DFT results

gaseous MoFCl5 (name: pentachlorofluoromolybdenum) was studied in ωB97M-V//ωB97X-D3(BJ) (remark: not checked against measurements), where its EA (vertical) equals 4.89 eV.

gaseous TaEtCl (name: chloro(ethyl)tantalum) was studied in r²SCAN-D4//ωB97X-D3(BJ) (remark: not checked against measurements; a ground state's spin is unsure; this method's vertical and adiabatic electronic energies are in an impossible order, so at least one is poor), where its EA (vertical) equals 0.60 eV and its EA_ad equals 0.53 eV.